DFT results

MACE-MPA-0 (machine-learned potential) gives barium bismuth oxyborate (1 1 0) (C2/m) (9.5-Å-thick slab) an E<sub>surf</sub> of 0.57 J/m2.
r²SCAN predicts that Zr<sub>Sc</sub> in Rb<sub>2</sub>YScSe<sub>4</sub> (P2/m) (substituted fraction x = 1/4) has a lattice parameter a of 7.147 Å, a lattice constant b of 4.127 Å, a lattice constant c of 8.270 Å, an average distance from the dopant site to its 6 nearest neighbors of 2.794 Å and a relative change in volume per atom of 0.068 %.
HSE gives CaMg<sub>2</sub>Cu<sub>2</sub> (I4/mmm) (remark: doubtful: it includes the strain energy of another functional's geometry) a ΔH<sub>f</sub> of -0.07 eV atom⁻¹.
EAM (force field) predicts that Ag<sub>9</sub>Cu (1 1 0) (P4/m) (18.0-Å-thick slab) has an E<sub>surf</sub> of 1.08 J/m2.
r²SCAN predicts that the (10-10) surface of Ba2Pt6GeAs (R-3m) (7.7 Å film) has an E<sub>surf</sub> of 0.97 J/m2.
rVV10 gives Si substituting for B (site 1 of 2) in BS2 (P21/c) (1 in 16) a total spin moment per cell of 1 μB and a largest atomic spin magnetic moment of 0.126 μB.
HSEsol gives the (100) surface of CrRu2 (C2/m) (18.5 Å film) a vacuum work function of 4.44 eV.
r²SCAN predicts that Ba3Sr5Ca2Zn2 (Imm2) has an atomic volume of 46.8 A^3/atom.
r2SCAN-L gives a neutral Ru vacancy (next to 6 Ru and 8 Ti) in Ti5Ru8Al3 (P2/m) (32-atom cell, from the pure elements) (remark: doubtful: it includes the strain energy of another functional's geometry) an E<sub>f</sub> of 2.87 eV.
HSE12s gives NiAl<sub>12</sub> (0 0 1) (Im-3) (3.7-Å-thick slab) (remark: doubtful: it includes the strain energy of another functional's geometry) an E<sub>surf</sub> of 1.00 J/m2.
r2SCAN+rVV10 gives a neutral S vacancy (site 4 of 4) in W2VSnS8 (Imm2) (24-atom cell) a mean radial shift ⟨Δr⟩ of the defect's first neighbours (negative if inward) of -0.284 Å and a maximum host-atom displacement Δr<sub>max</sub> of 2.006 Å.
SevenNet-l3i5 (machine-learned potential) gives Gd<sub>2</sub>ZrO<sub>5</sub> (Cmcm) a compression modulus of 134 GPa.